DFT results

Task: estimate the DFT-HSE06 result for an Ag atom occupying a Cd lattice site (site 1 of 2) in magnesium cadmium zinc oxide Mg₂CdZnO₄ in Pm (1 out of 4) (remark: doubtful).
Answer: theoretical largest gap near E_F 1.106 eV

Q: What does DFT-HSE06 give for intermetallic Ti₅Zn₂Al in I4/mmm?
A: The DOS within ~0.2 eV of E_F is 0.700 states/eV per atom.

Q: What does HISS give for the (101̄0) In₂Hf₄BN surface in P3̄m1 (11.5 Å slab)?
A: The work function Φ is 3.8 eV.

Task: estimate the DFT-r2SCAN result for neutral interstitial N in vanadium molybdenum platinum silicide VMoPt₄Si₆ in Pm (24-atom simulation cell, with respect to the elemental phases).
Answer: E_form 1.4 eV

Q: What does DFT-r2SCAN give for the (100) surface of AgCuAl2Se4 in I-42m (14.0 Å film)?
A: The specific surface energy is 1.0 J m⁻².

Q: What does DFT-r2SCAN give for a Rh atom occupying a Co lattice site (next to 1 Fe, 4 Sb and 3 Sc) in scandium iron cobalt antimonide ScFeCo₂Sb₂ in Pmn2₁ (1 out of 8)?
A: The DOS within ~0.4 eV of E_F is 0.478 states/eV per atom, the spin polarization ratio near the Fermi energy is 34.05 %, the total spin magnetic moment of the cell is 12.12 μ_B and the largest local magnetic moment (spin contribution) is 3.132 μ_B.

Q: What does LC-ωPBE give for Ru2SbAsS2 in P21 (remark: doubtful: it includes the strain energy of another functional's geometry)?
A: The ΔE_mix vs. P21 RuAsS and P21 RuSbS is 15.44 meV per atom.

Task: estimate the MS1 result for SnLa₄SbSe₂ in P2/m (remark: doubtful).
Answer: DOS within ~0.4 eV of E_F 0.328 states/eV per atom

Task: estimate the DFT (LDA) result for a free-standing 2D crystal of InSbS₃ in C2/m (1-layer).
Answer: theoretical minimum vertical band gap 1.473 eV

Task: estimate the DFT-r2SCAN result for a neutral Au-on-Ni antisite in TbNi4Au in F-43m (24-atom cell, from the pure elements).
Answer: E_form -0.2 eV

Q: What does DFT-r2SCAN give for a neutral vacant Pt site in calcium platinum phosphide CaPtP in P3̄m1 (54-atom simulation cell, with respect to the elemental phases) (remark: doubtful)?
A: The E_form is 1.8 eV.

Task: estimate the PET-MAD-S 1.6+D3(BJ) (machine-learned potential) result for a Pb atom occupying an Al lattice site in gallium aluminum antimonide Ga₅AlSb₆ in Pmm2 (1 out of 4).
Answer: energy of substitution 1.1 eV

Task: estimate the DFT (LDA) result for the (010) surface plane of magnesium telluride MgTe in Pmmn (14.0 Å slab) (remark: doubtful: it includes the strain energy of another functional's geometry).
Answer: specific surface energy 0.3 J m⁻²

Task: estimate the DFT-PBEsol result for Sn5BiSe6 in C2/m.
Answer: DOS within ~0.4 eV of E_F 0.293 states/eV per atom, shear modulus (VRH average) 16.25 GPa, VRH-averaged elastic modulus E 44.34 GPa, Poisson's ratio (Voigt–Reuss–Hill average) 0.364, longitudinal sound velocity v_l (polycrystalline) 3.377 km s⁻¹ and polycrystalline shear wave velocity 1.562 km s⁻¹

Q: What does DFT-PBEsol give for a neutral vacant Si site (site 2 of 4) in MoZrSi₄C₆ in Pmm2 (48-atom simulation cell, with respect to the elemental phases)?
A: The E_form is 5.7 eV.

Q: What does PBEsol+SOC give for neutral antisite vanadium on the Mg sublattice (site 1 of 3) in magnesium vanadium iron oxide Mg₆VFeO₈ in P4/mmm (supercell of 32 atoms)?
A: The DOS within ~0.4 eV of E_F is 0.361 states/eV per atom, the total spin magnetic moment of the cell is 15.37 μ_B, the largest local magnetic moment (spin contribution) is 3.298 μ_B and the max. abs. orbital moment on a single atom is 0.088 μ_B.